Computed values

[HSEsol] CrMnIrSi (F-43m), (110) surface plane, 4.1-Å-thick slab: net moment = 2.2 μB per atom
[WC] gamma′-Ni3Al (Pm-3m): net moment = 0.2 μB per atom [lab value: saturation moment per atom = 0.0575 μB (L12)]
[r2SCAN+rVV10] MoFe2Co2 (P-1): net moment = 1.7 μB per atom
[r2SCAN+rVV10] NiWO4 (P2/c), (010) surface, 5.6 Å film (remark: not the ground state): net moment = 0.3 μB per atom